Y$_{2}$CoVN$_{4}$ (P$\bar{1}$, #2); r2SCAN meta-GGA; maximum local moment m$_{max}$ 1.50 Bohr magnetons; μ_0M_s 0.00 T; magnitude of the spin polarisation P at the Fermi energy 0.00 %; energy by which FM order is favored over the best competing order -29 meV per magnetic atom
D019 WCo$_{3}$ (P6$_{3}$/mmc, #194); r2SCAN meta-GGA; maximum local moment m$_{max}$ 1.13 Bohr magnetons; μ_0M_s 0.00 T; magnitude of the spin polarisation P at the Fermi energy 0.00 %; energy by which FM order is favored over the best competing order -24 meV per magnetic atom
LiCr4AlC2 (Pmma); r2SCAN meta-GGA; maximum local moment m$_{max}$ 1.71 Bohr magnetons; μ_0M_s 0.00 T; magnitude of the spin polarisation P at the Fermi energy 0.00 %
BaMoO$_{3}$ (P6$_{3}$/mmc, #194); r2SCAN meta-GGA (remark: the magnetic order is undecided); maximum local moment m$_{max}$ 0.58 Bohr magnetons; μ_0M_s 0.00 T
NiCo2SnO6 (P-1); r2SCAN+U+rVV10 (remark: the magnetic order is undecided); maximum local moment m$_{max}$ 2.60 Bohr magnetons; μ_0M_s 0.06 T; magnitude of the spin polarisation P at the Fermi energy 100 %; energy by which FM order is favored over the best competing order -29 meV per magnetic atom
K$_{4}$AgCuSiF$_{12}$ (I4$_{1}$md, #109); r2SCAN+U+rVV10; maximum local moment m$_{max}$ 0.83 Bohr magnetons; μ_0M_s 0.00 T; energy by which FM order is favored over the best competing order -34 meV per magnetic atom
Zn$_{2}$FeTa$_{2}$O$_{8}$ (C2/c, #15); r2SCAN+U+rVV10 (remark: the magnetic order is undecided); maximum local moment m$_{max}$ 3.44 Bohr magnetons; μ_0M_s 0.32 T; energy by which FM order is favored over the best competing order -1 meV per magnetic atom
GaRuNbO$_{6}$ (P312, #149); r2SCAN meta-GGA; maximum local moment m$_{max}$ 1.07 Bohr magnetons; μ_0M_s 0.00 T
NiCr2ZrO6 (Pc); r2SCAN+U; maximum local moment m$_{max}$ 2.41 Bohr magnetons; μ_0M_s 0.00 T; energy by which FM order is favored over the best competing order -39 meV per magnetic atom
InVTe$_{3}$ (Pc, #7); r2SCAN+rVV10 (remark: the magnetic order is undecided); maximum local moment m$_{max}$ 2.55 Bohr magnetons; μ_0M_s 0.00 T; magnitude of the spin polarisation P at the Fermi energy 100 %; energy by which FM order is favored over the best competing order -19 meV per magnetic atom
Li$_{2}$FeP$_{4}$O$_{12}$ (Pnma, #62); HSE06 hybrid DFT (remark: the magnetic order is undecided); maximum local moment m$_{max}$ 3.45 Bohr magnetons; μ_0M_s 0.00 T; energy by which FM order is favored over the best competing order -1 meV per magnetic atom
LiMn2N3 (Cmc21); r2SCAN meta-GGA; maximum local moment m$_{max}$ 2.55 Bohr magnetons; μ_0M_s 0.00 T; magnitude of the spin polarisation P at the Fermi energy 0.00 %; energy by which FM order is favored over the best competing order -12 meV per magnetic atom
Cr$_{2}$NbO$_{6}$ (Pbcn, #60); r2SCAN+U (remark: the magnetic order is undecided); maximum local moment m$_{max}$ 2.28 Bohr magnetons; energy by which FM order is favored over the best competing order 0.0 meV per magnetic atom
perovskite CaTcO$_{3}$; r2SCAN meta-GGA; maximum local moment m$_{max}$ 1.53 Bohr magnetons; μ_0M_s 0.00 T; energy by which FM order is favored over the best competing order -241.1 meV per magnetic atom
YFeGeSi (Cmcm); r2SCAN meta-GGA; maximum local moment m$_{max}$ 2.77 Bohr magnetons; μ_0M_s 0.00 T; magnitude of the spin polarisation P at the Fermi energy 0.00 %; energy by which FM order is favored over the best competing order -6 meV per magnetic atom
VSCl (C2/m, #12); r2SCAN+rVV10; maximum local moment m$_{max}$ 1.72 Bohr magnetons; μ_0M_s 0.39 T; energy by which FM order is favored over the best competing order 1 meV per magnetic atom